At the GGA-PBEsol level, orthorhombic SnTi3O8 (Immm) (remark: doubtful: the cell and its end members may not have kept one structure) shows an energy of mixing from TiO2 and SnO2 in the P42/mnm structure of 28.54 meV/atom.